SrAcI$_{5}$ (strontium actinium iodide) in P2/m; r²SCAN+rVV10; magnetization M: 0.00 Bohr magnetons per atom
4H-SiC with aluminum doping of 10^17.5 cm⁻³ for a growth temperature of 1500 °C and an anion share of 1; VASP (PBEsol with hybrid band edges); log10 of the hole concentration in cm⁻³: 15.56; log10 of the compensating charge density in cm⁻³: 12.22; μ − μ$_{sat}$: -1.13 eV
LiBa$_{2}$IrP (lithium barium iridium phosphide) in P6$_{3}$/mmc; DFT-PBE; formation energy from the elements: -0.30 eV/atom
Cu: the Cu(100) surface with 1 Cu and 2 Si added, structure 3c4220; our DFT code (PBEsol); total energy change from the initial state: -0.10 eV
ZnInIO6 in P321; HSE06+D3; formation energy from the elements: -1.00 eV/atom
BaZrN2 in P4/nmm; DFT (r2SCAN); formation energy from the elements: -1.53 eV/atom
Rh$_{3}$Ge$_{7}$ (rhodium germanide) in Im$\bar{3}$m; DFT (r2SCAN); volume: 16.3 A^3/atom
Si: silicon with 2 As added and 3 Si removed, structure 0e4e6e; our DFT code (PBEsol); total energy change from the initial state: -0.41 eV